Calculated properties

When a Na2LiMnF5(010) slab in Ima2, no. 46 is calculated with r2SCAN+U, the surface energy is 0.55 J/m². When a LuMgAu2Sn2(112) slab in P-4m2, no. 115 is calculated with r²SCAN, the surface energy is 1.09 J/m².